Simulation summary

| Formula | Space group | System | Functional | Result |
|---|---|---|---|---|
| KSe<sub>8</sub>V<sub>5</sub> | Cm, No. 8 | at 600 K | r2SCAN meta-GGA | median v<sub>g</sub> of heat-carrying phonons along the κ<sub>max</sub> direction 1.7 km/s; median relaxation time of heat-carrying phonons along the highest-κ direction 3.4 ps |
| Co2TeO3 | C2/c | at 300 K | r²SCAN+U | median group velocity of heat-carrying phonons along the direction of lowest thermal conductivity 1.1 km/s; median phonon scattering time for heat-carrying modes in the direction of poorest heat conduction 5.0 ps |
| α-S<sub>3</sub>Sm<sub>2</sub> | Pnma, No. 62 | at 300 K | r2SCAN meta-GGA | median group velocity of heat-carrying phonons along the direction of lowest thermal conductivity 1.9 km/s; median phonon scattering time for heat-carrying modes in the direction of poorest heat conduction 12 ps |
| HgMg<sub>4</sub>S<sub>5</sub> | R3m, No. 160 | at 300 K | r2SCAN meta-GGA | median v<sub>g</sub> of heat-carrying phonons along the κ<sub>max</sub> direction 2.2 km/s; median relaxation time of heat-carrying phonons along the highest-κ direction 7.3 ps |
| MgO<sub>3</sub>Sn<sub>2</sub> | Pnma, No. 62 | at 300 K | r2SCAN meta-GGA | median v<sub>g</sub> of heat-carrying phonons along the κ<sub>max</sub> direction 1.8 km/s; median relaxation time of heat-carrying phonons along the highest-κ direction 8.2 ps |
| FeTaTe3 | P21/m | at 600 K | r²SCAN+rVV10 | median v<sub>g</sub> of heat-carrying phonons along the κ<sub>max</sub> direction 1.3 km/s; median relaxation time of heat-carrying phonons along the highest-κ direction 9.1 ps |
| Nb<sub>2</sub>O<sub>8</sub>TiZn | P2, No. 3 | at 300 K | r2SCAN meta-GGA | median v<sub>g</sub> of heat-carrying phonons along the κ<sub>max</sub> direction 2.4 km/s; median relaxation time of heat-carrying phonons along the highest-κ direction 3.4 ps |
| BBe<sub>2</sub>F<sub>2</sub>KO<sub>3</sub> | R-3c, No. 167 | at 300 K | r2SCAN meta-GGA | median v<sub>g</sub> of heat-carrying phonons along the κ<sub>max</sub> direction 3.2 km/s; median relaxation time of heat-carrying phonons along the highest-κ direction 1.1 ps |